Calculated properties

Ti on In's site next to interstitial O in bixbyite In2O3 (space group Ia-3) (in its lowest form at each charge) was studied in DD-r2SCAN (remark: not checked against measurements), where its lowest of the three principal elastic dipole components, charge +1, Fermi level pinned to the VBM (positive = lattice dilation) equals -3.1 eV, its intermediate principal value of the elastic dipole tensor (positive = expansive) for charge state +1, Fermi level at the VBM equals -0.5 eV and its largest elastic dipole eigenvalue at charge +1, Fermi energy at the valence-band maximum (positive if the lattice expands) equals 2.1 eV.
Within r2SCAN meta-GGA, an In atom (neighbours O at 2.08, 2.08, 2.10, 2.14 and 2.22 Å; nearest metal Zn at 2.97 Å; 3.18 Å from the defect) at interstitial H (charge 0; as H on metal; nearest metals Zn at 1.7 Å, In at 2.4 Å, Zn at 3.0 Å, In at 3.2 Å and Zn at 3.2 Å) in amorphous multicomponent oxide with In, Ga and Zn cations in a mole ratio of 4:2:3 (remark: a learned potential made the glass; the structure isn't a minimum in HSE06; this form is never the stable one in HSE06) is found to have an integrated s spin density within the atom's PAW sphere of -0.001 electrons, a p component of the local spin magnetization in the PAW sphere of -0.001 electrons and a d contribution to the atomic spin moment inside the PAW sphere of 0.000 electrons.
Within ωB97M-V//ωB97X-D3(BJ), the gas-phase ion-pair dissociation e⁻ + TeOBr2 → TeOBr⁺ + Br⁻ + e⁻ (remark: not checked against measurements) is found to have a 0 K thermochemical limit for the reaction of 7.78 eV.
Within rev-vdW-DF2//r2SCAN+rVV10, the reaction Ge (adatom) + Ga (top layer) → Ge (top layer) + Ga (adatom) (an adatom's exchange into the top layer) on bare GaN(10-10) (1.32 nm² cell) (remark: not checked against measurements) is found to have an energy change of the reaction of -0.63 eV.
Within LAK on r2SCAN geometries, an O atom (bonded to 4 Zn; 2.89 Å from the defect) at interstitial H (charge -1; as a hydroxyl; nearest metals Zn at 2.2 Å, Zn at 2.4 Å, Zn at 2.4 Å, Zn at 2.4 Å and Zn at 2.4 Å) in amorphous indium-zinc oxide (1:3 In:Zn) (remark: such values missed their lab check; a learned potential made the glass; it may ionize in a larger cell; metals trap two of the electrons, and in HSE06 such forms are almost never as stable as charge +1) is found to have a ¹⁷O quadrupole coupling constant (C_Q) of 1.43 MHz.
Within HSE06//r2SCAN+rVV10, the reaction HCl(g) → HCl(surface, split or whole) on Si0.5Ge0.5(100)-(2×1), each dimer atom carrying one H, after 4.9 HCl per nm² have adsorbed (1.23 nm² cell) (remark: r2SCAN+rVV10 missed its lab check on metals; a rebuilt layer, which a real surface needn't reach; one random arrangement of the alloy) is found to have a mean ΔE_rxn from zero up to this coverage of -0.57 eV and an avg. reaction energy, initial coverage 3.3 nm⁻², final coverage as stated of -0.48 eV.
Within rev-vdW-DF2//r2SCAN+rVV10, CF2 adsorbed on hydroxylated β-Ga2O3(010), with 5.8 terminal OH and 5.8 bridging OH per nm² (coverage 0.73 per nm², intact) (remark: not checked against measurements; at best metastable, as a reacted form is lower in r2SCAN+rVV10; a bond of the surface opens) is found to have an energy of adsorption, negative when adsorption is favorable of -1.64 eV.
Mo_Al in Al7BN8 (space group Cm) (an ordered alloy, on the 4b site with 4 N neighbours at a mean 1.90 Å) was studied in r2SCAN meta-GGA, where its d_min(Mo–N), q = +3 equals 1.80 angstrom, its Δr(Mo) from the lattice site, q = +3 equals 0.14 angstrom, its d_min(Mo–N), q = +2 equals 1.81 angstrom, its Δr(Mo) from the lattice site, q = +2 equals 0.14 angstrom, its d_min(Mo–N), q = +1 equals 1.95 angstrom and its Δr(Mo) from the lattice site, q = +1 equals 0.17 angstrom.